Simulation summary

sapphire (Al₂O₃), sulfur-on-oxygen substitution, charge 0, C2 symmetry, atom: the defect's S, with 4 Al as neighbours | r²SCAN | Einstein frequency along the stiffest axis (all other atoms fixed): 590 cm-1 | single-atom vibrational frequency along the axis of intermediate stiffness with all other atoms frozen: 505 cm-1 | ν̃_E (softest axis, all other atoms fixed): 335 cm-1